First-principles data

crystal, theory, shortest bond from adsorbate C to surface Si [Å], shortest bond from adsorbate C to surface Ni [Å], shortest bond from adsorbate N to surface Si [Å], longest C-C bond length within the adsorbate [Å], longest C-N bond length within the adsorbate [Å]
CH3CH(CH3)NCHCH on (010)-oriented NiSi with a mixed Ni/Si terminating layer (crystal axes chosen so that b < a < c), rev-vdW-DF2, 1.85, 2.26, 1.81, 1.53, 1.49